First-principles data

According to r2SCAN+rVV10, PH$_3$ adsorbate on hydroxylated rutile SnO$_2$(110) with surface densities of 4.7 nm⁻² terminal OH and 4.7 nm⁻² bridging OH (adsorbed without dissociation, 0.78/nm²) has a shortest nonbonded distance from adsorbate P to surface H of 2.38 Å and a largest change in P-H bond length on adsorption of -0.006 Å.